{"compound": "ReSe2Cl12", "space_group": "Fdd2", "method": "r²SCAN+rVV10 shifted to the HSE06 gap", "long-wavelength refractive index": 2.18, "high-frequency dielectric constant ε_∞": 4.74, "n(589 nm)": 2.32, "long-wavelength refractive-index anisotropy": 0.037, "optical anisotropy Δn (589 nm)": 0.053, "direct absorption edge (α = 1 μm⁻¹) [eV]": 2.62}
{"compound": "Rb2ZrCl2F4", "space_group": "C2/m", "method": "r2SCAN meta-GGA", "m_e* (DOS) [m0]": 8.8, "conduction-band effective DOS at room temperature [cm^-3]": 6.6e+20, "energy offset of the second conduction band from the first [eV]": 0.02, "effective hole mass [m0]": 8.6, "effective hole mass for density of states calculations [m0]": 14, "valence-band effective DOS at room temperature [cm^-3]": 1.4e+21}
{"compound": "Hf2Mn5B4", "space_group": "Fmmm", "method": "r2SCAN meta-GGA", "B_0 [GPa]": 175}
{"compound": "LiAg2VO4", "space_group": "I-4", "method": "r²SCAN shifted to the HSE06 gap", "long-wavelength refractive index": 2.11, "high-frequency dielectric constant ε_∞": 4.47, "n(589 nm)": 2.20, "long-wavelength refractive-index anisotropy": 0.058, "optical anisotropy Δn (589 nm)": 0.071, "Abbe no.": 18}